First-principles data

[rev-vdW-DF2] Mn on W's site beside a vacancy of Se in free-standing monolayer 2H-WSe2: charge state with the lowest formation energy at midgap E_F = 0.00 e